formula  space group  case  method  N(E) within ~0.2 eV of E_F [states/eV per atom]  ⟨v_F⟩ [10⁵ m/s]
PbZnSSe  #123  on the lattice of PbCdSSe  PBEsol  0.214  6.969